* MgHf2O5 (space group Cmcm): DFT-PBE (remark: doubtful) average electron effective mass 0.48 m_e
* rhombohedral SrMgSe2 (space group R-3m): PBEsol+D3 average electron effective mass 0.17 m_e
* cubic perovskite LaGaO3: DFT (r2SCAN) average electron effective mass 0.60 m_e
* YTe2I2, sheet: DFT-PBEsol average electron effective mass 1.58 m_e